Calculated properties

Q: What does optB86b-vdW give for Ga2Ni3Sn2 [C2/m]?
A: The average DOS within approximately ±0.2 eV of the Fermi level is 0.344 states/eV per atom.

Q: What does PBE give for the (110) surface of rocksalt AsSn [Fm-3m] (8.1 Å thin film) (remark: doubtful)?
A: The average DOS within approximately ±0.2 eV of the Fermi level is 0.534 states/eV per atom.

Q: What does r²SCAN+rVV10 give for the (001) surface of B12Sc [Fm-3m] (3.7 Å thin film)?
A: The average DOS within approximately ±0.2 eV of the Fermi level is 0.355 states/eV per atom.

Task: estimate the r²SCAN result for a slab model of the (100) surface of IrW (~11 Å thick, outermost Ir replaced by Rh).
Answer: average DOS within approximately ±0.2 eV of the Fermi level 0.712 states/eV per atom

Q: What does PBE give for the (001) surface of MnRuP2 [P21/m] (12.0 Å film) (remark: doubtful)?
A: The average DOS within approximately ±0.2 eV of the Fermi level is 0.844 states/eV per atom.

Q: What does PW91 give for the (110) surface of CsCl-type RuSi (6.2 Å thin film)?
A: The average DOS within approximately ±0.2 eV of the Fermi level is 0.525 states/eV per atom.

Task: estimate the WC result for the (110) surface of GeLaPt [I4_1md] (4.6 Å thin film).
Answer: average DOS within approximately ±0.2 eV of the Fermi level 0.576 states/eV per atom

Task: estimate the RPBE result for a slab model of the (11-20) surface of NV (~8 Å thick, outermost V replaced by W) (remark: doubtful).
Answer: average DOS within approximately ±0.2 eV of the Fermi level 0.449 states/eV per atom

Q: What does LDA give for NiPd [P-3m1]?
A: The average DOS within approximately ±0.2 eV of the Fermi level is 1.985 states/eV per atom, the average v_F is 2.015 10⁵ m/s, the DOS spin polarization near E_F is -74.08 % and the maximum site-projected spin moment is 0.771 Bohr magnetons.

Q: What does rSCAN give for Zn [Fm-3m]?
A: The average DOS within approximately ±0.2 eV of the Fermi level is 0.297 states/eV per atom.

Q: What does PBEsol give for the (110) surface of body-centered cubic V (8.4 Å thin film)?
A: The average DOS within approximately ±0.2 eV of the Fermi level is 1.580 states/eV per atom.

Q: What does PBE give for the (11-20) surface of BaZrO2 [R3m] (3.7 Å film)?
A: The average DOS within approximately ±0.2 eV of the Fermi level is 0.661 states/eV per atom.

Q: What does PBE+D4 give for the (010) surface of ordered In0.5Ga0.5Sb [Cm] (8.6 Å thin film) (remark: doubtful)?
A: The average DOS within approximately ±0.2 eV of the Fermi level is 0.339 states/eV per atom.

Task: estimate the WC result for the (010) surface of HfTiSi2 [P21/m] (5.6 Å film).
Answer: average DOS within approximately ±0.2 eV of the Fermi level 0.516 states/eV per atom

Q: What does PBEsol give for the (10-10) surface of NTa [P-62m] (12.0 Å thin film)?
A: The average DOS within approximately ±0.2 eV of the Fermi level is 0.339 states/eV per atom.

Q: What does r²SCAN give for a slab model of the (0001) surface of Mn3Sn (~8 Å thick, outermost Mn replaced by Ti)?
A: The average DOS within approximately ±0.2 eV of the Fermi level is 0.799 states/eV per atom, the DOS spin polarization near E_F is 1.20 % and the maximum site-projected spin moment is 2.706 Bohr magnetons.